SrO (P63/mmc), -2% biaxial strain in the (11-20) plane by HSE06 => onset of strong absorption (10 per μm) 5.420 eV, reflectance at 589 nm 9.076 %, refractive index at 589 nm 1.862, extinction coefficient at 589 nm 0.000, refractive index at 193 nm 2.246, extinction coefficient at 193 nm 0.315; vs lab value: unstrained SrO (Fm-3m): refractive index 1.87 (at 589.3 nm, 293 K)
ordered Li3Sr2Ta0.5Nb0.5N4 (C2) by LC-ωPBE => onset of strong absorption (10 per μm) 9.319 eV, reflectance at 589 nm 9.692 %, refractive index at 589 nm 1.904, extinction coefficient at 589 nm 0.000, refractive index at 193 nm 2.110, extinction coefficient at 193 nm 0.000
ordered Al0.75In0.25N (Pm-3m) by TASK => onset of strong absorption (10 per μm) 5.768 eV, reflectance at 589 nm 13.93 %, refractive index at 589 nm 2.191, extinction coefficient at 589 nm 0.000, refractive index at 193 nm 2.767, extinction coefficient at 193 nm 0.284
molybdic anhydride-II (P21/m), (001)-plane biaxial strain: -1% by r²SCAN+rVV10 => onset of strong absorption (10 per μm) 3.354 eV, reflectance at 589 nm 20.71 %, refractive index at 589 nm 2.670, extinction coefficient at 589 nm 0.000, refractive index at 193 nm 1.610, extinction coefficient at 193 nm 1.355; vs lab value: unstrained MoO3 (Pnma): refractive index 2.3
Sr8SnPbO12 (R-3), +2% strain applied along the [11-20] axis by DD-r²SCANH => onset of strong absorption (10 per μm) 5.333 eV, reflectance at 589 nm 8.949 %, refractive index at 589 nm 1.854, extinction coefficient at 589 nm 0.000, refractive index at 193 nm 2.037, extinction coefficient at 193 nm 0.158
Sr2ZrPbO6 (P21/c) by r2SCAN => onset of strong absorption (10 per μm) 3.455 eV, reflectance at 589 nm 14.62 %, refractive index at 589 nm 2.238, extinction coefficient at 589 nm 0.000, refractive index at 193 nm 2.483, extinction coefficient at 193 nm 1.162
SrN6 (P21/m), +1.5% uniaxial strain along [100] by HSE06 => onset of strong absorption (10 per μm) 5.619 eV, reflectance at 589 nm 10.09 %, refractive index at 589 nm 1.931, extinction coefficient at 589 nm 0.000, refractive index at 193 nm 3.194, extinction coefficient at 193 nm 1.488
Na3Ag3As2 (R-3m) by GW (G0W0 from r²SCAN) => onset of strong absorption (10 per μm) 1.528 eV, reflectance at 589 nm 41.08 %, refractive index at 589 nm 3.678, extinction coefficient at 589 nm 1.757, refractive index at 193 nm 1.080, extinction coefficient at 193 nm 1.612
ordered Sn0.5Ge0.5O (Pc), (010)-plane biaxial strain: -0.5% by rev-vdW-DF2 => onset of strong absorption (10 per μm) 2.904 eV, reflectance at 589 nm 23.61 %, refractive index at 589 nm 2.890, extinction coefficient at 589 nm 0.003, refractive index at 193 nm 1.559, extinction coefficient at 193 nm 1.268
oxygen (P42/mnm), at 4 GPa by sX-LDA (remark: doubtful: the result may have an error that comes from the set-up or the analysis) => onset of strong absorption (10 per μm) 9.449 eV, reflectance at 589 nm 2.891 %, refractive index at 589 nm 1.410, refractive index at 193 nm 1.488; vs lab value: O2 (solid) at ambient pressure: refractive index 1.25 (4 K)
HP-clinoenstatite magnesium metasilicate, (100)-plane biaxial strain: +1% by PBEsol => onset of strong absorption (10 per μm) 6.280 eV, reflectance at 589 nm 7.461 %, refractive index at 589 nm 1.752, extinction coefficient at 589 nm 0.000, refractive index at 193 nm 2.023, extinction coefficient at 193 nm 0.162; vs lab value: unstrained MgSiO3 (clinoenstatite): refractive index 1.654 (at 589 nm, single value for biaxial crystal)
ordered Mg0.75Cd0.25S (P-43m) by HSE06 => onset of strong absorption (10 per μm) 4.756 eV, reflectance at 589 nm 12.66 %, refractive index at 589 nm 2.104, extinction coefficient at 589 nm 0.000, refractive index at 193 nm 2.615, extinction coefficient at 193 nm 0.856